First-principles data

DFT-PBEsol gives the (010) Ge₂STe surface [Cm] (17.9 Å thick film) an electron affinity of 4.12 eV.
RPBE+D3 gives the (110) GaLiO₂ surface [P4/mmm] (6.4 Å thick film) an electron affinity of 4.92 eV.
DFT (LDA) predicts that the (010) ZnMgO₂ surface [Pmc2₁] (5.6 Å thick film) has an electron affinity of 3.52 eV.
DFT-HSE06 gives a (001)-oriented film of RbBr (approximately 10 Å thick, with Ag on the outermost Rb sites) an electron affinity of 4.90 eV.
DFT-HSE06 gives the (010) Ge₂Sb₂Te₅ surface [Cm] (6.1 Å thick film) an electron affinity of 3.84 eV.
PW91 predicts that an isolated sheet of HfSTe (biaxially strained in-plane by +2.4%) (remark: doubtful) has an electron affinity of 4.70 eV.
PBE+D3(BJ) predicts that an isolated sheet of Ga₂TeSe [R3m] (layer count 2) (remark: doubtful) has an electron affinity of 4.55 eV.
In the lab, TiO2 (rutile, P42/mnm) shows an electron affinity of 3.9 eV (approximate). DFT-PBEsol predicts that the (100) rutile TiO₂ surface (11.5 Å thick film) has an electron affinity of 5.59 eV.